Computed values

Br2IRb [P4/mmm] by DFT-PBEsol (remark: doubtful) -> hole mass (harmonic mean over directions) 0.145 m_e